{"compound": "Mn6NbTa3Ti2", "space_group": "I4mm", "method": "PBEsol", "average volume per atom [Å3/atom]": 13.5}
{"compound": "BiIn4La3O12", "space_group": "Pm", "method": "SevenNet-0 (machine-learned potential)", "average volume per atom [Å3/atom]": 14.4}
{"compound": "Ba3O4Sr", "space_group": "Cmmm", "method": "r2SCAN+rVV10", "average volume per atom [Å3/atom]": 20.0}
{"compound": "Ir2RuW3", "space_group": "P4/mmm", "method": "PET-OMat-S (machine-learned potential)", "average volume per atom [Å3/atom]": 15.1}
{"compound": "Ba6SbAsCl2Br4", "space_group": "I4/mmm", "method": "PBEsol", "average volume per atom [Å3/atom]": 40.2}
{"compound": "Pt2Ti3V3", "space_group": "R32", "method": "r2SCAN+rVV10", "average volume per atom [Å3/atom]": 14.6}
{"compound": "Cs2HSbZn", "space_group": "P21/m", "method": "PBEsol", "average volume per atom [Å3/atom]": 34.3}
{"compound": "AgIn2SbTe2", "space_group": "Cmc21", "method": "PET-OMat-S (machine-learned potential)", "average volume per atom [Å3/atom]": 36.1}
{"compound": "Ga3InS4", "space_group": "Cm", "method": "PET-OMat-S+D3(BJ) (machine-learned potential)", "average volume per atom [Å3/atom]": 22.5}
{"compound": "Fr4TlBr5", "space_group": "I4", "method": "PET-MAD-S 1.6 (machine-learned potential)", "average volume per atom [Å3/atom]": 47.4}
{"compound": "Au5InY4", "space_group": "P4/mmm", "method": "r2SCAN", "average volume per atom [Å3/atom]": 22.5}
{"compound": "Fe4MnNi5Pd2Pt4", "space_group": "P2/m", "method": "PBEsol", "average volume per atom [Å3/atom]": 12.7}
{"compound": "Al2Ca6GaIr6", "space_group": "Immm", "method": "r2SCAN", "average volume per atom [Å3/atom]": 20.5}
{"compound": "Cd2Si", "space_group": "Fm-3m", "method": "MS-PBEl", "average volume per atom [Å3/atom]": 22.1}
{"compound": "AuNi2Sn2", "space_group": "P3m1", "method": "r2SCAN+rVV10", "average volume per atom [Å3/atom]": 16.7}
{"compound": "InAl4N5", "space_group": "I4/m", "method": "PBEsol", "average volume per atom [Å3/atom]": 9.2}